crystal  system  functional  shortest adsorbate–surface N–Cu distance [angstrom]  largest change in Zr-N bond length on adsorption [angstrom]  largest change in Zr-C bond length on adsorption [angstrom]  largest change in C-N bond length on adsorption [angstrom]
ZrCp(NMe2)3 adsorbed on bare Cu(111)  molecular adsorption, coverage 0.67 nm⁻²  r2SCAN+rVV10  2.18  0.092  0.048  0.021